First-principles data

cubic Cu (Fm-3m, cubic), (100) cleavage through a layer of substitutional Mo on Cu sites, Mo coverage 3.92 atoms nm⁻² or 1 per 4 primitive 1×1 cells, no net cell charge, cleavage through a 1.79 Å interlayer gap, Mo on the relaxed free surface after separation by r²SCAN => workfunction (of the face with Mo) 4.5 eV
zinc-blende GaP (F-43m), vacancy of P, net spin 0 μB at charge +1 and 1 μB at charge 0 by HSE (remark: one charge is never the lowest (negative U); such values missed their lab check) => luminescence band width at 0 K for capture of an electron by the defect with charge +1 0.13 eV, free-to-bound emission linewidth at 0 K (hole capture in charge state 0) 0.19 eV
Be-substituted rocksalt CaO (1 Be_Ca per 16-f.u. cell), space group R3m, zero stress, pseudocubic axes with a ≤ b ≤ c by DFT-LDA (remark: not checked against measurements) => lattice parameter a 4.690 angstrom, cell parameter along the b axis 4.690 angstrom, unit-cell dimension c 4.690 angstrom, V_cell/Z 25.78 Å³, largest departure of a unit-cell angle from 90° 0.6 deg
hexagonal Re (P63/mmc, hexagonal), unsupported nanowire of diameter 1.25 nm with its axis along [2-1-10], made, 23-atom repeat unit by r²SCAN => N(EF) 0.925 states/(eV atom)
reaction Ru(EtCp)2* → Ru(EtCp)* + (EtCp)* on Ru(0001) precovered with 3.8 CO per nm², surface cell area 1.59 nm² by harmonic transition-state theory on RPBE//rev-vdW-DF2 (remark: the saddle is mainly another motion than the bond's breaking; may be too fast, as any rise to the separated fragments isn't counted; the reactant is unbound in this method, so this means little) => log10 of the rate constant of the forward reaction in s⁻¹ at 200 °C -3.8, log10 of the rate constant of the forward reaction in s⁻¹ at 300 °C -1.0, log10 of the rate constant of the forward reaction in s⁻¹ at 400 °C 1.0
cubic BAs (F-43m, cubic), Fe_B at the B core of the 90° Shockley partial dislocation, Burgers vector 1/6⟨112⟩, line along ⟨110⟩, glide plane (111), core structure: glide set, with the double-period reconstruction, one defect per 13.5 Å of line by r²SCAN (remark: this method missed its lab check in Si) => Eb to the dislocation (Eb > 0 attractive), EF − E_VBM = 0.11 eV 1.59 eV, Eb to the dislocation (Eb > 0 attractive), EF − E_VBM = 0.54 eV 1.52 eV
Si(111), with one OH on each top Si atom, reaction O-H* + SiH3(NiPr2) → O-SiH3* + HNiPr2 (first ligand exchange), 1.15 nm² supercell by transition-state theory on HSE06-D3(BJ)//r2SCAN+rVV10 with a CCSD(T) cluster correction (remark: r2SCAN+rVV10 missed its lab check on barriers) => log10(k/s⁻¹) from the adsorbed state at 100 °C 5.7, log10(k/s⁻¹) from the adsorbed state at 200 °C 7.0, log10(k/s⁻¹) from the adsorbed state at 300 °C 7.9, log10(k/s⁻¹) from the adsorbed state at 400 °C 8.5
C2H5 adsorbed on Al/Cu-terminated θ-CuAl2 (101) slab by optB88-vdW//rev-vdW-DF2 (remark: the same calculation in rev-vdW-DF2 missed its lab check) => energy of formation from CH4(g) and H2(g) 0.90 eV
alpha-Al2O3 (R-3c, rhombohedral), Zn–F defect pair (Zn_Al–F_O), ground-state configuration in each charge state by HSEsol (remark: its two charges lie on unlike sites or axes; not checked against measurements) => ε(0/2-) − Ev 7.58 eV, pressure dependence of the (0/-2) level above EV, d(ET − EV)/dP 18 meV/GPa, pressure coefficient of the (0/-2) transition level relative to the conduction band, as depth below the CBM 32 meV/GPa
Ga-substituted polar orthorhombic ZrO2 with Ga on 6.25% of cation sites and 1.56% of the O sites vacant to compensate it, (001) film, biaxial strain ε = -2%, one quasi-random cation arrangement in a Zr30Ga2O63 cell by r2SCAN+rVV10 => d_mean(Ga), bond length 1.964 angstrom
inward diffusion of F at the Al-terminated NiAl(100) surface, 1.5 F atoms/nm², from its most stable site up to 2.15 Å deep to that 2.15 to 4.3 Å deep by r2SCAN+rVV10 on rescaled rev-vdW-DF2 geometries (remark: not checked against measurements) => overall energy barrier without zero-point correction 1.02 eV
nitrided SiO2 layer on the basal faces of 4H-SiC, C atom (bonded to 1 H at 1.09 Å and 3 Si at 1.84 to 1.95 Å; bonded to the added H; 0.8 Å into the 4H-SiC from the interface at the C face (000-1) of 4H-SiC) at interstitial H (charge -1; 0.2 Å into the amorphous SiO2 from the interface at the C face (000-1) of 4H-SiC) in a stack by r2SCAN ΔSCF on HSE06 geometries (remark: atoms' shifts narrowly missed their lab check; one small model of the interface; atoms move off their sites) => ΔBE (C 1s, same atom, with defect minus without) -2.46 eV
the aqueous cleavage of the Si-O bond of Si(OSiH3)F2-OSiH3 (a cluster model of SiO2) by water, 1 further explicit water, in pure water, associative path by ωB97M-V/SMD//B3LYP-D4 (remark: this method missed its lab check; the change with temperature is unreliable) => activation free energy at 80 °C (largest rise from the reactants or any earlier minimum) 81.4 kJ mol⁻¹, log10 of the Eyring rate constant per bond (s⁻¹) in pure water at 80 °C 0.8, activation free energy at 160 °C (largest rise from the reactants or any earlier minimum) 95.8 kJ mol⁻¹, log10 of the Eyring rate constant per bond (s⁻¹) in pure water at 160 °C 1.4
•N≡Ga3 dangling bond with an added H, near the interface of Si3N4 on polar-face GaN, 1.1 Å inside GaN from interface 2, Si3N4/GaN on the (000-1) N face by HSE (remark: one site in one model) => net magnetic moment (spin only) in charge state 0 0.00 μ_B
MgO (Fm-3m), Li on Mg's site next to N on O's site, charge +3, Cs symmetry, local vibrational mode: the 3rd highest of 3, shared by the defect's Li and N by r²SCAN (remark: its lab check passed, but had no case like this) => ω_harm 759 cm⁻¹, harmonic frequency ω with nitrogen-15 substituted for the defect's nitrogen-14 atom 754 cm⁻¹, ω_harm (⁶Li substituted for ⁷Li at the defect Li) 802 cm⁻¹
monoclinic Ga2O3, Ga-site Re (Re_Ga), charge +2, spin 1, on the Ga site with 6 O at a mean 2.00 Å, about C1 symmetry, nucleus: Ga with 6 O at 1.90 to 2.12 Å, 3.13 Å from the atom with the most spin by HSE => ⁶⁹Ga quadrupole coupling constant 17.5 MHz, η 0.66, Voronoi atomic spin population ρ 0.013 electrons, site-projected net spin of s character (PAW sphere) 0.007 electrons, spin-up minus spin-down p occupation in the atom's PAW sphere 0.006 electrons, d-orbital spin population in the atom's PAW sphere 0.002 electrons